DFT results

According to r2SCAN+rVV10, Ba<sub>2</sub>HfTaO<sub>6</sub> (space group No. 225) has an elastic shear modulus of 101 GPa and a Young's modulus of 257 GPa.
According to r²SCAN, Ca3N2 (space group R-3c) has an elastic shear modulus of 41 GPa and a Young's modulus of 105 GPa.
At the r2SCAN+rVV10 level, Ba<sub>4</sub>As<sub>3</sub> (space group No. 220) shows an elastic shear modulus of 15 GPa and a Young's modulus of 40 GPa.
At the r²SCAN level, Dy2PCl2 (space group P-3m1) shows an elastic shear modulus of 16 GPa and a Young's modulus of 40 GPa.
At the r2SCAN+rVV10 level, CuIn<sub>5</sub>Se<sub>8</sub> (space group No. 111) shows an elastic shear modulus of 18 GPa and a Young's modulus of 47 GPa.
At the GGA-PBEsol level, PtIr2O6 (space group P42/mnm) shows an elastic shear modulus of 85 GPa and a Young's modulus of 232 GPa.
At the r²SCAN level, Hf4CN3 (space group Pm-3m) shows an elastic shear modulus of 188 GPa and a Young's modulus of 460 GPa.
At the r²SCAN level, ZnBe<sub>2</sub>N<sub>2</sub> (space group No. 36) shows an elastic shear modulus of 24 GPa and a Young's modulus of 66 GPa.
According to r2SCAN+U, CsCoMn2O6 (space group P-31m) has an elastic shear modulus of 33 GPa and a Young's modulus of 87 GPa.
According to r²SCAN, Mg<sub>4</sub>CdS<sub>5</sub> (space group No. 166) has an elastic shear modulus of 52 GPa and a Young's modulus of 128 GPa.
According to r2SCAN+rVV10, CdBi<sub>3</sub> (space group No. 229) has an elastic shear modulus of 16 GPa and a Young's modulus of 45 GPa.
At the r²SCAN level, WRuOs (space group No. 63) shows an elastic shear modulus of 169 GPa and a Young's modulus of 437 GPa.
At the r2SCAN+U level, hexagonal MnScO<sub>3</sub> shows an elastic shear modulus of 78 GPa and a Young's modulus of 207 GPa.
According to r²SCAN, MnOsAl<sub>4</sub> (space group No. 123) has an elastic shear modulus of 111 GPa and a Young's modulus of 268 GPa.
According to r²SCAN, lanthanum oxycarbonate (space group No. 63) has an elastic shear modulus of 45 GPa and a Young's modulus of 118 GPa.
At the r²SCAN level, WRuB4 (space group Pmma) shows an elastic shear modulus of 255 GPa and a Young's modulus of 604 GPa.
According to r²SCAN, Zr<sub>2</sub>Nb<sub>3</sub>Co<sub>4</sub>CuSn<sub>5</sub> (space group No. 119) has an elastic shear modulus of 81 GPa and a Young's modulus of 205 GPa.
According to r²SCAN, LiAlW<sub>4</sub>Si<sub>7</sub>N<sub>16</sub> (space group No. 166) has an elastic shear modulus of 83 GPa and a Young's modulus of 202 GPa.
At the r2SCAN+rVV10 level, Ga<sub>2</sub>Ge<sub>2</sub>S<sub>7</sub> (space group No. 44) shows an elastic shear modulus of 22 GPa and a Young's modulus of 55 GPa.
At the r²SCAN level, HfNiGe (space group F-43m) shows an elastic shear modulus of 93 GPa and a Young's modulus of 233 GPa.
According to r²SCAN, BaWO4 (space group I41/amd) has an elastic shear modulus of 14 GPa and a Young's modulus of 38 GPa.
According to r²SCAN, TiZn2Al (space group P4/mmm) has an elastic shear modulus of 82 GPa and a Young's modulus of 198 GPa.
At the r²SCAN level, Ni<sub>3</sub>IrZn<sub>4</sub> (space group No. 123) shows an elastic shear modulus of 61 GPa and a Young's modulus of 166 GPa.
At the r²SCAN level, spinel cobalt gallate shows an elastic shear modulus of 80 GPa and a Young's modulus of 212 GPa.
According to r²SCAN, Nb<sub>2</sub>Ge (space group No. 62) has an elastic shear modulus of 101 GPa and a Young's modulus of 256 GPa.
According to r2SCAN+rVV10, GeBr2 (space group P21/m) has an elastic shear modulus of 7 GPa and a Young's modulus of 16 GPa.
At the GGA-PBEsol level, Pd<sub>4</sub>H<sub>3</sub> (space group No. 65) shows an elastic shear modulus of 53 GPa and a Young's modulus of 145 GPa.
At the r²SCAN level, InPF<sub>6</sub> (space group No. 148) shows an elastic shear modulus of 6 GPa and a Young's modulus of 16 GPa.
According to r²SCAN, HfIr<sub>6</sub>InB (space group No. 123) has an elastic shear modulus of 138 GPa and a Young's modulus of 356 GPa.
At the r²SCAN level, NiIrSi (space group No. 62) shows an elastic shear modulus of 79 GPa and a Young's modulus of 217 GPa.
At the r²SCAN level, ZnBeTe2 (space group R3m) shows an elastic shear modulus of 32 GPa and a Young's modulus of 79 GPa.
At the r2SCAN+rVV10 level, IrBe<sub>2</sub> (space group No. 63) shows an elastic shear modulus of 129 GPa and a Young's modulus of 324 GPa.